[r²SCAN+U] CaMn(PO4)2 [#12]: formation energy relative to the convex hull = 0.0 meV/atom, crystal density = 3.41 g/cc